When FGaTe (space group Pnnm) (at 300 K) is calculated with r²SCAN+rVV10, the third-order force as a percentage of the second-order force for classical thermal displacements is 19, the 100 × τ_4ph⁻¹/τ_total⁻¹ for heat-carrying modes is 24 and the Wigner coherence term as a percentage of total κ_L is 5.